* Pt7Cu2 (P-31m), Ag substituting for Cu, 1 in 6: MACE-MPA-0 (machine-learned potential) substitution energy E_sub 0.57 eV